compound; space group; system; functional; theoretical VBM–CBM gap [eV]
Na2ZnFeF6 (sodium zinc iron fluoride); Amm2, no. 38; -; PBEsol+DMFT; 4.16
Sc3Ta2NbC6 (scandium tantalum niobium carbide); -; (010)-oriented film, thickness ≈ 14 Å, indexed as {11-20} in the underlying hexagonal cell, Hf substituted for the outermost Sc; HISS; 0.00